DFT results

Compound & Symmetry & Case & Theory & Remark & Doped-site bond distance d$_{avg}$, averaged over the 4 nearest neighbours [Å] \\
\hline
SrCu$_{2}$O$_{3}$ & Cmmm & substitutional cobalt on the copper site, 12.5% Co doping & r2SCAN meta-GGA & doubtful: the cells may be in different spin or electronic states, so their differences needn't come from the stated change & 1.861 \\
La2Zr2O7 & Fd-3m & Ge substituting for O (next to 4 La), 1 in 28 & r2SCAN meta-GGA & doubtful: a label or description may not fit the structure that was computed & 2.538 \\